Simulation summary

compound; symmetry; system; theory; remark; result
Co₃NiPt₄; No. 99; (112) surface plane; r2SCAN; -; γ_surf 1.9 J/m^2
Ir4Sn5; P-4c2; (103) surface; r2SCAN; -; γ_surf 1.4 J/m^2
Ag₂HgSiTeSe₃; No. 8; -; HSE06; -; calculated band gap 0.8 eV
LuTi₄C₂O₄; No. 10; (112̄) surface plane; r2SCAN; -; γ_surf 1.2 J/m^2
Pd4ZnIn3; P4/mmm; -; r2SCAN; +2.47 eV on another face; ΔE(C*) − ΔE(CH₃*) computed with r2SCAN 2.91 eV
Mg₁₆Si₇PoO₃₂; No. 215; -; r²SCAN0; -; formation enthalpy -2.9 eV atom⁻¹
Mg₉Be; No. 59; -; r2SCAN; -; magnetic moment 0.0 μB/atom
Zn₁₆Ge₁₅BiSb₃₁Po; No. 1; -; HSEsol; -; calculated band gap 0.6 eV
Sr₄Ca₉Cd₄O₁₇; No. 123; ion: Cu, by: interstitial, directions: 1; r²SCAN (on a learned potential's structures, which DFT didn't relax again where its forces were small, with any size correction from that potential's own relaxations); -; diffusion barrier of interstitial copper along the most favourable path 3.25 eV
Sc₆WC₆; No. 148; -; r2SCAN; -; formation enthalpy -0.6 eV atom⁻¹
Fe7Pd3; P4/nmm; -; r2SCAN; the magnetic order is undecided; "largest atomic magnetic moment 3.16 Bohr magnetons; μ_0M 0.00 T; magnitude of the spin polarisation P at the Fermi energy 0.00 %; magnetic energy difference ΔE = E_other − E_FM (lowest-energy other order) -3 meV per magnetic atom"
Ba5FeMo4O20; I41/a; -; r²SCAN+U; -; formation enthalpy -2.5 eV atom⁻¹
PdP2; C2/c; -; HSE06 with spin-orbit coupling where it matters, at 300 K; -; hole density-of-states effective mass (HSE06) 2.94 mₑ
Ba16TiOsW6O40; Cm; -; HSE06; -; calculated band gap 2.1 eV
Fe₂CoPt; No. 123; (101) surface plane; r2SCAN; -; electron work function 4.5 eV
HfTeO₅; No. 2; -; r2SCAN; -; K_0 126 GPa
ScCoRuSi; No. 216; compare: mixture; LDA against the same mixture relaxed again; -; LDA energy relative to the mixture of competing phases -5 meV per atom
GdYAl₂O₆; No. 31; -; r2SCAN; -; K_0 207 GPa
Ba₄W₃S₇; No. 225; -; r²SCANh; -; atomic volume 26 Å³ per atom
Na₃LiP₂O₇; No. 20; -; r²SCAN+rVV10; -; formation enthalpy -2.5 eV atom⁻¹
Pr3Al3V2O12; Ia-3d; -; HSE06; 4f levels left out; calculated band gap 3.2 eV
Ba₂La₅As₃S₄; No. 166; -; r2SCAN; -; "shear modulus G 38 GPa; E 96 GPa"
Mg₁₆TcAs₇N₂₄; No. 6; -; r²SCANh; -; formation enthalpy -0.6 eV atom⁻¹
CaMn2As2; P-3m1; -; HSE06; -; calculated minimum direct band gap 2.14 eV
Be₂InAsTe₂; No. 36; -; HSE06; -; "calculated minimum direct band gap 2.53 eV; bandgap calculated with spin–orbit coupling (SOC) 1.88 eV"
Pt₃Ge; No. 148; -; r2SCAN; -; magnetic moment 0.0 μB/atom
Ni₄Al₃Si; No. 166; -; r2SCAN; -; magnetic moment 0.0 μB/atom
CsLiGa₂Te₂Se₂; No. 12; -; r²SCAN+rVV10; -; "weighted surface energy of the Wulff shape 0.20 J/m^2; Wulff area ratio A_{hkl}/A_total for the dominant form 32 %; flatness of the equilibrium crystal habit 1.51; elongation of the equilibrium crystal shape 1.7; sphericity of the Wulff shape 0.80; formation energy E_f of 5 nm NPs -0.842 eV atom⁻¹"
Cs4Zr5O12; R-3m; -; r²SCAN+rVV10; -; K_0 71 GPa
Fe₃Al₂Si₃; No. 118; -; r2SCAN; -; magnetic moment 0.0 μB/atom
Pd3PtGa4; R3; slab: large; r2SCAN; −0.44 eV on another face; DFT-r2SCAN adsorption energy of atomic hydrogen 0.10 eV
K3BiO3; I-43m; -; BEEF-vdW, with faces that a learned potential relaxed and DFT didn't; -; energy of formation of a 5 nm nanocrystal based on surface slabs optimised with an ML potential instead of DFT -1.391 eV atom⁻¹